Calculated properties

Compound  Case  Theory  Remark  Areal density of contacts from the film's In to the electrode's Pt [per nm²]  Shortest length of contacts from the film's In to the electrode's Pt [Å]  Mean length of contacts from the film's In to the electrode's Pt [Å]
parallel-plate capacitor of wurtzite-type Al0.67Sc0.33N(0001) with both Pt(111) plates grounded  8 cation planes thick, ordered alloy with zigzag chains of the rarer cation, fcc Pt strained to fit the film, single domain, with In in place of all the outermost cations at its top interface, polarized toward the top interface, at the interface that the polarization points toward  r2SCAN+rVV10  not checked against measurements  25.3  2.70  2.84